Calculated properties

wurtzite AlN [P63mc], Zr on Al's site next to a vacancy of N, charge +1, spin 1/2, about Cs symmetry, nucleus: N with 4 Al at 1.90 to 1.96 Å and 1 Zr at 2.79 Å, 2.79 Å from the atom with the most spin by PBEsol on HSE06 geometries -> ¹⁴N isotropic hyperfine coupling constant 15.3 MHz, ¹⁴N anisotropic hyperfine constant b (A∥ = a + 2b) 2.06 MHz, e²Qq/h (¹⁴N) 0.69 MHz, net unpaired spin inside the atomic Voronoi polyhedron 0.049 electrons